Calculated properties

When Ag32Sn7WSe32 (Cm, #8) is calculated with r2SCAN+rVV10, the K0 is 41 GPa. When Y12Cu5In (Immm, #71) is calculated with r2SCAN, the ΔHf is -0.2 eV per atom. We ran r2SCAN on the (111) surface of LuGe2 (Cmcm) and found that its r2SCAN E_ads(H2, molecular) is -0.22 eV. We ran r2SCAN+rVV10 on the (0001) surface of AgNb4S8 (R3m) and found that its surface energy γ is 0.2 J m-2. When Ba5CaIr4O18 (P1) is calculated with r2SCAN, the volume per atom is 14 Å³/atom. We ran r2SCAN+rVV10 on CoSbTe (P2/m, #10) and found that its surface energy for the energetically favored orientation and termination is 0.70 J m-2. When TiBe16Ge7Si8P32 (I-4, #82) is calculated with r2SCANh, the computed band gap in the presence of spin-orbit coupling is 1.75 eV, the crystallographic density Dx is 2.91 g/cm^3 and the formation energy with respect to competing phases is 28 meV atom⁻¹. We ran r2SCAN on a neutral Ca monovacancy in CaPdBi2 (P4/nmm, #129) (calcium-rich environment) and found that its E_form is 2.8 eV. We ran G0W0 from r2SCAN on NaCaMgAlSi4O12 (C2, #5) and found that its computed Eg (G0W0) is 8.83 eV. We ran r2SCAN on Pt3Cd (Pm-3m, #221) and found that its ΔHf is -0.2 eV per atom. When Bi2AsTe (R-3m, #166) is calculated with r2SCAN+rVV10, the volume per atom is 30 Å³/atom. When LuCu2Ga(10-12) surface (P6_3/mmc, #194) is calculated with r2SCAN, the work function Φ is 3.8 eV. We ran r2SCAN on MnCo2Ga3(102) surface (P4/mmm, #123) and found that its surface energy γ is 1.6 J m-2. When a dilute Au dopant in Mo2C (P-31m, #162) is calculated with r2SCAN, the enthalpy of solution of Au is 2.57 eV, the enthalpy of solution of Au at saturation is 2.57 eV and the ΔV per Au atom is 3.5 Å^3. We ran r2SCAN on Hf2NiGa3(001) surface (Cm, #8) (spin-paired calculation) and found that its surface energy γ is 1.7 J m-2. We ran r2SCAN on Ca7AgPt24O48 (Cmmm, #65) and found that its crystallographic density Dx is 10.23 g/cm^3, its formation energy with respect to competing phases is -3 meV atom⁻¹, its cohesive energy is 4.79 eV per atom and its density of states at the Fermi level is 0.14 per eV per atom. We ran r2SCAN+rVV10 on BaSnF4 (P4/nmm, #129) and found that its ΔHf is -3.4 eV per atom. When HfVAs(210) surface (Pnma, #62) is calculated with r2SCAN, the surface energy γ is 1.7 J m-2. Experimentally, BaCeO3 (tetragonal perovskite) has a density of 6.363 g/cm³ (theoretical density). When rhombohedral BaCeO3 (R-3c, #167) is calculated with r2SCAN, the crystallographic density Dx is 6.30 g/cm^3, the formation energy with respect to competing phases is -36 meV atom⁻¹ and the cohesive energy is 6.33 eV per atom. We ran HSE06 on Mg3BeTe4 (P-43m) and found that its computed energy gap is 3.2 eV. We ran RPBE on Zr2CuGe4 (Cmcm, #63) (remark: −1.12 eV on another face) and found that its RPBE-calculated adsorption energy E_ads for OH is -0.10 eV. When Ho3ScO6 (R-3, #148) is calculated with HSE06, the volume per atom is 14 Å³/atom. We ran r2SCAN+rVV10 on Sc4Sb3S (Cmmm, #65) and found that its crystallographic density Dx is 5.15 g/cm^3, its formation energy with respect to competing phases is 60 meV atom⁻¹, its cohesive energy is 4.87 eV per atom and its density of states at the Fermi level is 0.29 per eV per atom. We ran RPBE on TmMgAu(11-21) surface (P-62m, #189) (remark: on the TmAu side of (11−21), next to Mg and Tm) and found that its RPBE energy of H2 fragments coadsorbed on neighboring sites is -0.97 eV.